an extra Cu atom in amorphous TeO2, charge -1, Fermi level at mid-gap, mean over cells' lowest sites by r2SCAN+rVV10 on r2SCAN geometries (remark: not checked against measurements; a learned potential made the glass) → insertion energy relative to bulk Cu 0.88 eV, E_sol vs. isolated Cu atom -3.25 eV
nickel monoaluminide (space group Pm-3m), Hf atom occupying an Al lattice site, chemical potentials bounded by the elemental phases or spontaneous vacancy formation, competing compounds not considered by r²SCAN (remark: not checked against measurements) → defect formation energy of dissolved Hf, Ni-rich chemical potentials, bulk Hf reference -0.43 eV, defect formation energy of dissolved Hf, Al-rich chemical potentials, bulk Hf reference 0.63 eV